DFT results

3-atom Mn nanocluster on Ru(0001) with O occupying 25% of the hcp hollows in a (2×2) superstructure, putative global minimum, unreacted with the surface
functional: DFT (PBEsol)
remark: the same calculation in r2SCAN+rVV10 missed its lab check; rests on an intact structure that is metastable against reacting with the surface
binding energy per atom against isolated adatoms (positive if bound): 0.35 eV
energy to detach one atom as an isolated adatom: 0.59 eV
binding energy per atom against free atoms (positive if bound): 3.83 eV

aqueous conversion of [Ti(H2PO4)2(OH)3(H2O)]⁻ (octahedral, singlet, ligand bound by 2 phosphoryl O, protonated at phosphoryl O ×4) to [Ti(HPO4)2(OH)(H2O)2]⁻ (octahedral, singlet, ligand bound by 3 phosphoryl O, protonated at phosphoryl O ×2), balanced by liquid water; ligand, in any protonation state: phosphate
functional: LC-ωPBE-D3(BJ)/SMD//B3LYP-D4 with no outer waters
remark: not checked against measurements
standard Gibbs energy change at 25 °C: 1.1 kJ/mol

Zn2SnO4 (P4122) with Mo on 6.25% of the Zn sites (1.5×10²¹ cm⁻³), periodic array of neutral dopants, site beside 6 O, at the undoped r2SCAN lattice, no spin-orbit coupling
functional: LAK on r²SCAN geometries
remark: not checked against measurements
share of the conduction band edge on Mo: 1.7 %
spin splitting of the conduction band edge (minority minus majority): 0.025 eV

(2̄01)-cut slab of θ-Al₂O₃ (C2/m) with 6 cationic layers and vacuum on both sides, 4 H₂O adsorbed per side per 41 Å², (2×1) surface unit cell, indices of the 11.8 × 2.9 × 5.6 Å bulk cell
functional: r²SCAN on r²SCAN+rVV10 geometries
remark: not checked against measurements
energy relative to the bulk α (corundum, R-3c) phase and free H2O at 0 K: -123.4 meV per cation
energy of the crystal that it was cut from relative to the bulk α (corundum, R-3c) phase: 54.6 meV per cation